DFT results

Task: estimate the r2SCAN meta-GGA result for an O atom (bonded to 1 In and 3 Zn; 3.91 Å from the defect) at an O vacancy (charge 0; the missing O was bonded to 1 In, 1 Ga and 2 Zn; nearest metals In at 1.5 Å, Ga at 1.8 Å, Zn at 1.8 Å, Zn at 2.8 Å and Ga at 3.7 Å) in non-crystalline In–Ga–Zn oxide with [In]:[Ga]:[Zn] = 2:1:1 (remark: such values missed their lab check; a learned potential made the glass; the sign means little, as η is near 1).
Answer: nuclear quadrupole coupling constant C_Q of ¹⁷O -1.81 MHz and EFG tensor asymmetry 0.93

Task: estimate the LAK on r2SCAN geometries result for an O atom (bonded to 1 In, 1 Ga and 1 Zn; to 1 In, 2 Ga and 1 Zn without the defect; 1.81 Å from the defect) at interstitial H (charge +1; as a hydroxyl; nearest metals Zn at 2.2 Å, Zn at 2.4 Å, In at 2.5 Å, Ga at 2.7 Å and Ga at 2.8 Å) in InGaZnO4 in the amorphous phase (remark: such values missed their lab check; a learned potential made the glass).
Answer: nuclear quadrupole coupling constant C_Q of ¹⁷O 3.72 MHz

Q: What does LAK on r2SCAN geometries give for an O atom (bonded to 2 In and 1 Ga; 3.57 Å from the defect) at interstitial H (charge +1; as a hydroxyl; nearest metals Ga at 2.4 Å, In at 2.4 Å, Ga at 2.6 Å, Ga at 2.6 Å and In at 2.8 Å) in In-Ga-O in the amorphous phase (In:Ga at. ratio 2:1) (remark: such values missed their lab check; a learned potential made the glass; includes a lasting rearrangement of the glass)?
A: The nuclear quadrupole coupling constant C_Q of ¹⁷O is 4.60 MHz.

Task: estimate the HSE06 on r2SCAN geometries result for an O atom (bonded to 1 In and 3 Zn; 3.09 Å from the defect) at an O vacancy holding one H (charge +1; as H on metal; the missing O was bonded to 4 In; nearest metals In at 2.1 Å, In at 2.2 Å, In at 2.8 Å, Zn at 3.2 Å and In at 3.2 Å) in In-Zn-O in the amorphous phase (In:Zn at. ratio 1:1) (remark: such values missed their lab check; a learned potential made the glass; includes a lasting rearrangement of the glass).
Answer: nuclear quadrupole coupling constant C_Q of ¹⁷O 4.06 MHz

Task: estimate the r2SCAN meta-GGA result for an O atom (bonded to 3 In at 2.04 to 2.21 Å) in amorphous In-Ga oxide (In:Ga = 3:1) (defect-free, quenched sample 1) (remark: such values missed their lab check; a learned potential made the glass).
Answer: nuclear quadrupole coupling constant C_Q of ¹⁷O -1.81 MHz and EFG tensor asymmetry 0.86

Q: What does r2SCAN meta-GGA give for an O atom (bonded to 3 In; 3.54 Å from the defect) at interstitial H (charge -1; as a hydroxyl; nearest metals In at 2.6 Å, In at 2.6 Å, In at 2.8 Å, In at 2.9 Å and In at 3.0 Å) in amorphous In-Ga-Zn oxide (In:Ga:Zn = 10:1:1) (remark: such values missed their lab check; a learned potential made the glass; it may ionize in a larger cell; metals trap two of the electrons, and in HSE06 such forms are almost never as stable as charge +1; includes a lasting rearrangement of the glass)?
A: The nuclear quadrupole coupling constant C_Q of ¹⁷O is 1.59 MHz and the EFG tensor asymmetry is 0.69.

Task: estimate the HSE06 on r2SCAN geometries result for an O atom (bonded to 2 In and 1 Ga; 2.60 Å from the defect) at an O vacancy holding one H (charge -1; as H on metal; the missing O was bonded to 1 In, 2 Ga and 1 Zn; nearest metals Ga at 1.6 Å, In at 1.8 Å, Ga at 2.1 Å, Zn at 2.6 Å and Zn at 3.6 Å) in non-crystalline In–Ga–Zn oxide with [In]:[Ga]:[Zn] = 1:2:1 (remark: such values missed their lab check; a learned potential made the glass; metals trap two of the electrons, and in HSE06 such forms are almost never as stable as charge +1).
Answer: nuclear quadrupole coupling constant C_Q of ¹⁷O 5.47 MHz

Task: estimate the LAK on r2SCAN geometries result for an O atom (bonded to 1 In and 3 Zn; 3.04 Å from the defect) at an O vacancy (charge 0; the missing O was bonded to 4 Zn; nearest metals Zn at 1.7 Å, Zn at 1.8 Å, Zn at 2.0 Å, Zn at 2.1 Å and Zn at 2.8 Å) in non-crystalline In–Ga–Zn oxide with [In]:[Ga]:[Zn] = 1:1:4 (remark: such values missed their lab check; a learned potential made the glass).
Answer: nuclear quadrupole coupling constant C_Q of ¹⁷O -3.66 MHz

Q: What does r2SCAN meta-GGA give for an O atom (bonded to 2 In and 2 Ga; 2.68 Å from the defect) at interstitial H (charge -1; as H on metal; nearest metals In at 1.8 Å, Ga at 2.3 Å, Ga at 2.9 Å, In at 3.0 Å and Ga at 3.2 Å) in In-Ga-O in the amorphous phase (In:Ga at. ratio 1:1) (remark: such values missed their lab check; a learned potential made the glass; usually not the lowest form at this charge)?
A: The nuclear quadrupole coupling constant C_Q of ¹⁷O is 3.25 MHz and the EFG tensor asymmetry is 0.38.

Q: What does HSE06 on r2SCAN geometries give for an O atom (bonded to 2 In, 1 Ga and 1 Zn at 1.86 to 2.33 Å) in non-crystalline In–Ga–Zn oxide with [In]:[Ga]:[Zn] = 4:2:3 (quenched sample no. 3, free of defects) (remark: such values missed their lab check; a learned potential made the glass)?
A: The nuclear quadrupole coupling constant C_Q of ¹⁷O is -2.51 MHz.

Task: estimate the r2SCAN meta-GGA result for an O atom (bonded to 2 In, 1 Ga and 1 Zn; 3.94 Å from the defect) at an O vacancy holding one H (charge -1; as H on metal; the missing O was bonded to 1 In and 3 Zn; nearest metals Zn at 1.6 Å, Zn at 1.8 Å, In at 2.0 Å, Zn at 2.2 Å and Zn at 3.1 Å) in non-crystalline In–Ga–Zn oxide with [In]:[Ga]:[Zn] = 5:1:6 (remark: such values missed their lab check; a learned potential made the glass; it may ionize in a larger cell; metals trap two of the electrons, and in HSE06 such forms are almost never as stable as charge +1).
Answer: nuclear quadrupole coupling constant C_Q of ¹⁷O 3.33 MHz and EFG tensor asymmetry 0.56

Q: What does r2SCAN meta-GGA give for an O atom (bonded to 1 In, 1 Ga and 1 Zn; 2.80 Å from the defect) at an O vacancy holding one H (charge +1; as H on metal; the missing O was bonded to 2 In and 2 Zn; nearest metals Zn at 1.9 Å, In at 2.1 Å, In at 2.5 Å, Zn at 3.0 Å and Ga at 3.4 Å) in non-crystalline In–Ga–Zn oxide with [In]:[Ga]:[Zn] = 1:1:2 (remark: such values missed their lab check; a learned potential made the glass)?
A: The nuclear quadrupole coupling constant C_Q of ¹⁷O is 4.39 MHz and the EFG tensor asymmetry is 0.33.

Task: estimate the r2SCAN meta-GGA result for an O atom (bonded to 4 In; 2.78 Å from the defect) (the lower in coupling of 2 such) at interstitial H (charge -1; as H on metal; nearest metals In at 1.8 Å, In at 2.3 Å, In at 2.5 Å, In at 2.5 Å and In at 3.2 Å) in amorphous In2O3 (remark: such values missed their lab check; a learned potential made the glass; usually not the lowest form at this charge).
Answer: nuclear quadrupole coupling constant C_Q of ¹⁷O 2.66 MHz and EFG tensor asymmetry 0.87

Task: estimate the r2SCAN meta-GGA result for an O atom (bonded to 3 In; 3.23 Å from the defect) at an O vacancy holding one H (charge -1; as H on metal; the missing O was bonded to 3 In and 1 Ga; nearest metals Ga at 1.7 Å, In at 2.4 Å, In at 2.6 Å, In at 2.9 Å and In at 3.4 Å) in non-crystalline In–Ga–Zn oxide with [In]:[Ga]:[Zn] = 3:1:1 (remark: such values missed their lab check; a learned potential made the glass; it may ionize in a larger cell; metals trap two of the electrons, and in HSE06 such forms are almost never as stable as charge +1; includes a lasting rearrangement of the glass).
Answer: nuclear quadrupole coupling constant C_Q of ¹⁷O 4.86 MHz and EFG tensor asymmetry 0.26

Task: estimate the LAK on r2SCAN geometries result for an O atom (bonded to 2 In and 2 Zn; 1.87 Å from the defect) at an O vacancy (charge +2; the missing O was bonded to 1 In and 3 Zn; nearest metals Zn at 2.0 Å, Zn at 2.0 Å, Zn at 2.3 Å, In at 2.7 Å and In at 3.3 Å) in In-Zn-O in the amorphous phase (In:Zn at. ratio 2:1) (remark: such values missed their lab check; a learned potential made the glass).
Answer: nuclear quadrupole coupling constant C_Q of ¹⁷O 2.21 MHz

Task: estimate the r2SCAN meta-GGA result for an O atom (neighbours Zn at 1.92 Å (which has 4 O), Zn at 1.94 Å (4 O), Ga at 1.95 Å (5 O), Zn at 2.05 Å (5 O); 2.42 Å from the defect) at interstitial H (charge -1; as H on metal; nearest metals Ga at 1.6 Å, Ga at 2.0 Å, Zn at 2.6 Å, Zn at 3.1 Å and In at 3.3 Å) in amorphous In-Ga-Zn oxide (In:Ga:Zn = 2:1:3) (remark: such values missed their lab check; a learned potential made the glass; usually not the lowest form at this charge; the sign means little, as η is near 1).
Answer: nuclear quadrupole coupling constant C_Q of ¹⁷O -2.61 MHz and EFG tensor asymmetry 0.93

Task: estimate the HSE06 on r2SCAN geometries result for an O atom (bonded to 2 Ga and 1 Zn; 3.89 Å from the defect) at interstitial H (charge -1; as a hydroxyl; nearest metals Zn at 2.6 Å, Zn at 2.6 Å, Zn at 2.6 Å, Zn at 2.7 Å and Zn at 2.7 Å) in Ga-Zn-O in the amorphous phase (Ga:Zn at. ratio 2:1) (remark: such values missed their lab check; a learned potential made the glass; metals trap two of the electrons, and in HSE06 such forms are almost never as stable as charge +1; includes a lasting rearrangement of the glass).
Answer: nuclear quadrupole coupling constant C_Q of ¹⁷O -5.14 MHz

Task: estimate the r2SCAN meta-GGA result for an O atom (bonded to 3 Ga at 1.82 to 2.16 Å) in non-crystalline In–Ga–Zn oxide with [In]:[Ga]:[Zn] = 2:2:1 (quenched sample no. 7, free of defects) (remark: such values missed their lab check; a learned potential made the glass).
Answer: nuclear quadrupole coupling constant C_Q of ¹⁷O 4.76 MHz and EFG tensor asymmetry 0.76

Task: estimate the r2SCAN meta-GGA result for an O atom (bonded to 2 In and 2 Zn; 3.26 Å from the defect) at an O vacancy holding one H (charge -1; as H on metal; the missing O was bonded to 2 In and 1 Ga; nearest metals In at 2.0 Å, In at 2.3 Å, Ga at 2.4 Å, Ga at 3.0 Å and Zn at 3.5 Å) in amorphous In-Ga-Zn oxide (In:Ga:Zn = 3:1:2) (remark: such values missed their lab check; a learned potential made the glass; metals trap two of the electrons, and in HSE06 such forms are almost never as stable as charge +1).
Answer: nuclear quadrupole coupling constant C_Q of ¹⁷O -3.23 MHz and EFG tensor asymmetry 0.85

Task: estimate the HSE06 on r2SCAN geometries result for an O atom (neighbours Ga at 1.84 Å (which has 3 O), Ga at 1.89 Å (4 O), Zn at 2.01 Å (4 O); 1.87 Å from the defect) at an O vacancy holding one H (charge -1; as H on metal; the missing O was bonded to 3 Ga; nearest metals Ga at 1.4 Å, In at 2.1 Å, Zn at 2.4 Å, Ga at 3.3 Å and Ga at 3.4 Å) in amorphous In-Ga-Zn oxide (In:Ga:Zn = 1:3:2) (remark: such values missed their lab check; a learned potential made the glass; metals trap two of the electrons, and in HSE06 such forms are almost never as stable as charge +1; the sign means little, as η is near 1).
Answer: nuclear quadrupole coupling constant C_Q of ¹⁷O 4.43 MHz and EFG tensor asymmetry 0.94

Q: What does HSE06 on r2SCAN geometries give for an O atom (bonded to 1 In and 2 Ga; 2.88 Å from the defect) at an O vacancy holding one H (charge +1; as H on metal; the missing O was bonded to 1 In and 2 Ga; nearest metals Ga at 1.9 Å, In at 2.5 Å, Ga at 2.9 Å, Ga at 2.9 Å and Ga at 3.3 Å) in amorphous In-Ga-Zn oxide (In:Ga:Zn = 1:4:1) (remark: such values missed their lab check; a learned potential made the glass)?
A: The nuclear quadrupole coupling constant C_Q of ¹⁷O is 5.47 MHz.

Q: What does LAK on r2SCAN geometries give for an O atom (bonded to 2 In and 2 Zn; 3.08 Å from the defect) at interstitial H (charge -1; as H on metal; nearest metals Zn at 1.7 Å, Zn at 1.7 Å, In at 2.7 Å, In at 3.0 Å and Zn at 3.0 Å) in In-Zn-O in the amorphous phase (In:Zn at. ratio 1:5) (remark: such values missed their lab check; a learned potential made the glass; usually not the lowest form at this charge)?
A: The nuclear quadrupole coupling constant C_Q of ¹⁷O is 3.42 MHz.

Q: What does r2SCAN meta-GGA give for an O atom (bonded to 1 Ga and 2 Zn; 2.16 Å from the defect) at interstitial H (charge -1; as a hydroxyl; nearest metals Ga at 2.5 Å, Ga at 2.6 Å, Zn at 2.7 Å, Zn at 2.7 Å and Zn at 3.0 Å) in amorphous In-Ga-Zn oxide (In:Ga:Zn = 2:1:2) (remark: such values missed their lab check; a learned potential made the glass; it may ionize in a larger cell; metals trap two of the electrons, and in HSE06 such forms are almost never as stable as charge +1; includes a lasting rearrangement of the glass)?
A: The nuclear quadrupole coupling constant C_Q of ¹⁷O is 5.12 MHz and the EFG tensor asymmetry is 0.67.